r2SCAN+rVV10 run on orthorhombic germanium(II) selenide, Bi incorporated on the Se sublattice finished: Bader charge of the Bi atom in charge state +1 = 0.24 e, Bader charge of the Bi atom in charge state -1 = -0.11 e